AlN (aluminum nitride), Si dopant on an Al site next to interstitial N (Si_Al–Nᵢ), lowest formation energy configuration for each q / HSE (remark: not checked against measurements) / ΔE_f (q = 0) at a hydrostatic volume change ΔV/V_0 = -1.5%: 139 meV / ΔE_f (q = 0) at a hydrostatic volume change ΔV/V_0 = +1.5%: -135 meV / change in defect formation energy at -2% biaxial strain in the (001) plane for charge state 0: 362 meV / change in defect formation energy at +2% biaxial strain in the (001) plane for charge state 0: -408 meV / ΔE_form (-1% strain, uniaxial stress ∥ [100], q = 0, most stable orientation): -32 meV / ΔE_form (+1% strain, uniaxial stress ∥ [100], q = 0, most stable orientation): -125 meV
low quartz (silicon dioxide), Zn dopant on a Si site (ZnSi), lowest formation energy configuration for each q / HSE (remark: depends on the cell's size; not checked against measurements) / ΔE_f (q = 0) at a hydrostatic volume change ΔV/V_0 = -1.5%: 82 meV / change in defect formation energy at -2% biaxial strain in the (001) plane for charge state 0: 281 meV / ΔE_form (-1% strain, uniaxial stress ∥ [100], q = 0, most stable orientation): 12 meV / ΔE_form (+1% strain, uniaxial stress ∥ [100], q = 0, most stable orientation): -115 meV
Si (silicon), W at an interstitial site (Wᵢ), lowest formation energy configuration for each q / HSE / ΔE_form at ε_vol = -1.5% (hydrostatic), q = +1, E_F at VBM: 46 meV / ΔE_form at ε_vol = +1.5% (hydrostatic), q = +1, E_F at VBM: -41 meV / change in defect formation energy at -2% biaxial strain in the (001) plane, most favorable orientation, charge state +1, Fermi level at the VBM: 172 meV / change in defect formation energy at +2% biaxial strain in the (001) plane, most favorable orientation, charge state +1, Fermi level at the VBM: 100 meV / formation energy at -1% strain under [110] uniaxial stress relative to the unstrained crystal, charge state +1, energetically most favourable orientation, Fermi level at the valence band maximum: 88 meV / formation energy at +1% strain under [110] uniaxial stress relative to the unstrained crystal, charge state +1, energetically most favourable orientation, Fermi level at the valence band maximum: 19 meV
beta-silicon carbide, B dopant on a C site next to a C vacancy (BC–VC), lowest formation energy configuration for each q / HSE (remark: not checked against measurements) / ΔE_f (q = 0) at a hydrostatic volume change ΔV/V_0 = -1.5%: 62 meV / ΔE_f (q = 0) at a hydrostatic volume change ΔV/V_0 = +1.5%: -74 meV / change in defect formation energy at -2% biaxial strain in the (001) plane, most favorable orientation, charge state 0: -273 meV / change in defect formation energy at +2% biaxial strain in the (001) plane, most favorable orientation, charge state 0: -306 meV / ΔE_form (-1% strain, uniaxial stress ∥ [110], q = 0, most stable orientation): -73 meV / ΔE_form (+1% strain, uniaxial stress ∥ [110], q = 0, most stable orientation): -88 meV